Calculated properties

When GeSn (Fm-3m) is calculated with r2SCAN, the cell volume per atom is 23.6 Å³/atom. When Bi2Ti2V2O11 (P1) is calculated with PBE+U, the cell volume per atom is 12.5 Å³/atom. When In2Ga2PAs3 (R3m) is calculated with r2SCAN, the computed band gap is 0.39 eV. We ran MACE-MPA-0 (machine-learned potential) on HfVO4 (I4_1md) and found that its cell volume per atom is 11.6 Å³/atom. When Li4AgF5 (C2/m) (ε_biax = -1.5% in the (001) plane) is calculated with PET-MAD-S 1.6+D3(BJ) (machine-learned potential), the cell volume per atom is 9.4 Å³/atom. We ran PBE on delafossite AgTaN2 and found that its ΔHf is -0.46 eV per atom. We ran r2SCAN on HfTa2ZrSi4 (Pmm2) (ε_biax = +1% in the (001) plane) (remark: doubtful) and found that its energy difference ΔE with respect to the unstrained lattice is 2.188 meV/atom. We ran PBEsol on Be2Cr (Fd-3m) (at 9 GPa) and found that its cell volume per atom is 8.3 Å³/atom.